First-principles data

| Crystal | Space group | System | Method | Remark | Highest stable charge [e] | Lowest stable charge [e] |
|---|---|---|---|---|---|---|
| tetragonal ordered Ga₀.₅Al₀.₅Sb | P4̄m2 | Ge replacing Al (Ge_Al), alloy with an ordered atomic arrangement | DD-RSH-CAM | this method missed its lab check | 1 | 0.00 |
| ZrO2 | P42/nmc | Er on Zr's site | r2SCAN with HSE06 band edges | this method missed its lab check | 1 | -1 |